Calculated properties

formula; space group; case; method; remark; result
AgGaO2; I-42d; -2.4% uniaxial strain along [110]; SevenNet-0 (machine-learned potential); -; "energy difference ΔE with respect to the unstrained lattice 1.828 meV atom⁻¹; uniaxial normal stress (compression negative) -1.720 GPa"
ordered CdS0.25Te0.75; I-42m; -; GGA-PBEsol; doubtful; "mean high-frequency relative permittivity 8.611; n_∞ (orientational average) 2.934"